Simulation summary

compound, case, functional, remark, peak cross-section of the O K-edge absorption (1st of 4 peaks) [Mb], peak cross-section of the O K-edge absorption (2nd of 4 peaks) [Mb], peak cross-section of the O K-edge absorption (3rd of 4 peaks) [Mb], peak cross-section of the O K-edge absorption (4th of 4 peaks) [Mb]
underdense amorphous InGaZnO4 of density 4.75 g/cm³, "O atom (neighbours Ga at 1.82 Å (which has 4 O), Zn at 1.95 Å (4 O), In at 2.08 Å (5 O)), melt-quench model no. 4, without defects, 1 eV smearing, energy calibration from the experimental ZnO peak position", r2SCAN with half a core hole, not checked against measurements; a learned potential made the glass, 1.02, 0.90, 0.88, 0.73